With HSE06+D3(BJ), we obtain for Ti3S5Te (space group No. 157) (remark: doubtful: it includes the strain energy of another functional's geometry) a ΔE_f of -1.41 eV per atom.
Calculations on K2PbCd2Te4 (space group No. 12) with HSE06 yield a theoretical smallest valence-to-conduction band gap at the same k-point of 2.043 eV.
With PBEsol+SOC, we obtain for Sr3MgFe2O9 (space group No. 164) a magnetization M of 0.00 Bohr magnetons per atom.
Calculations on CsNa2AsO4 (space group I-42m) with r²SCANh yield a theoretical E_g of 4.94 eV.